Simulation summary

r²SCAN+U predicts that CaLaMnNbO6 [Pc] has an elastic constant (C11) of 107 GPa, an elastic constant (C12) of 52.9 GPa, an elastic constant (C13) of 115 GPa, an elastic constant (C22) of 159 GPa, an elastic constant (C23) of 132 GPa and an elastic constant (C33) of 204 GPa.
r²SCAN shifted to the HSE06 gap predicts that Sr3GaN3 [Pnma] has a refractive index at 589 nm (along a) of 2.64, a refractive index at 589 nm (along b) of 2.92 and a refractive index at 589 nm (along c) of 2.69.
r²SCAN+rVV10 gives CsSnSb [P63mc] an electron density of states mass of 0.14 m_e, an effective density of conduction states at 300 K of 1.3e+18 per cm³, a distance to the next conduction band of 0.35 eV, a hole mass of 0.30 m_e, a hole density of states mass of 0.75 m_e and an effective density of valence states at 300 K of 1.6e+19 per cm³.
r²SCAN+rVV10 gives C4H14Br4N2Pb [P-1] an energy above hull of 49 meV/atom, a cohesive energy of 3.73 eV/atom, a density of 3.17 g/cm³ and a formation energy with spin-orbit coupling of -0.431 eV/atom.
r2SCAN gives AuAl [P21/m] an interband ε2 (3 eV) of 20 and an interband ε2 (5 eV) of 4.8.
r2SCAN predicts that ordered AuIn1.5Ga0.5 [P-4m2] has a reflectance (450 nm) of 79 %, a reflectance (550 nm) of 72 %, a reflectance (633 nm) of 67 % and a reflectance (650 nm) of 66 %.
r²SCAN+U gives RbKUF6 [P-31c] a site moments (U) of 1.66 μB.
r2SCAN gives ordered Zr3In0.75Ga0.25 [P4/mmm] a width of hyperbolic range of 0.00 eV and a mean interband ε2 from 800 to 2500 nm of 50.